With LDA, we obtain for Cu5Zn2 (space group C2/m) an electronic density of states near the Fermi level (within about 0.2 eV) of 0.259 states/eV per atom.
Calculations on a thin (001)-oriented layer of Pt2Mo (thickness ≈ 12 Å, Pd substituted for the outermost Pt) with GGA-PBE yield an electronic density of states near the Fermi level (within about 0.2 eV) of 0.931 states/eV per atom.
With GGA-PBE, we obtain for CdGeN2 (space group P3m1, trigonal) an electronic density of states near the Fermi level (within about 0.2 eV) of 0.128 states/eV per atom.
With LDA, we obtain for the (010) surface of SiC (space group Cm) (7.2 Å film) an electronic density of states near the Fermi level (within about 0.2 eV) of 0.228 states/eV per atom.